First-principles data

Q: What does PET-MAD-S 1.6 (machine-learned potential) give for B$_5$N$_4$P [R3m]?
A: The lowest optical phonon at the zone centre (negative if imaginary) is 217.4 cm⁻¹.

Task: estimate the PET-OMat-S (machine-learned potential) result for the Ru-Ni-Co compound RuNiCo$_2$ [P4/mmm].
Answer: lowest optical phonon at the zone centre (negative if imaginary) 154.4 cm⁻¹

Task: estimate the rev-vdW-DF2 result for zinc-blende gallium(III) antimonide [F$\bar{4}$3m] ([111] axis strained uniaxially by -1.5%).
Answer: lowest optical phonon at the zone centre (negative if imaginary) 209.8 cm⁻¹

Task: estimate the PBE+D3(BJ) result for ZnTiO$_2$Cl$_2$ [Pmm2].
Answer: lowest optical phonon at the zone centre (negative if imaginary) 12.72 cm⁻¹

Q: What does LDA give for B$_2$NSb [P$\bar{6}$m2]?
A: The lowest optical phonon at the zone centre (negative if imaginary) is -329.0 cm⁻¹.

Q: What does PET-OMat-S (machine-learned potential) give for hexagonal perovskite rubidium nickel trichloride (under biaxial strain of -3% in the (0001) plane, other dimensions fixed)?
A: The lowest optical phonon at the zone centre (negative if imaginary) is 38.81 cm⁻¹.

Task: estimate the PET-OMAD-S (machine-learned potential) result for Pt3Cd3Sn2 [Pm].
Answer: lowest optical phonon at the zone centre (negative if imaginary) 53.38 cm⁻¹

Task: estimate the PBE+D3(BJ) result for 1T-hafnium(IV) selenide [P$\bar{3}$m1] (under biaxial strain of -3% in the (0001) plane).
Answer: lowest optical phonon at the zone centre (negative if imaginary) 106.3 cm⁻¹

Q: What does LDA give for ordered Sn$_{0.25}$Ge$_{0.75}$ [P$\bar{4}$m2]?
A: The lowest optical phonon at the zone centre (negative if imaginary) is 59.77 cm⁻¹.

Task: estimate the PBEsol result for Rh2O3(III)-type indium sesquioxide (shear strain of +2.25% between the [100] and [001] directions).
Answer: lowest optical phonon at the zone centre (negative if imaginary) 58.74 cm⁻¹

Task: estimate the MACE-MPA-0 (machine-learned potential) result for HfZr$_2$Nb$_2$N$_5$ (hafnium zirconium niobium nitride) [R3m].
Answer: lowest optical phonon at the zone centre (negative if imaginary) 66.09 cm⁻¹

Q: What does SevenNet-l3i5 (machine-learned potential) give for IrCoSi$_4$ (iridium cobalt silicide) [P4/mmm] (remark: doubtful: it relaxed to a cell whose proportions differ from the given one's by over 8%)?
A: The lowest optical phonon at the zone centre (negative if imaginary) is 123.2 cm⁻¹.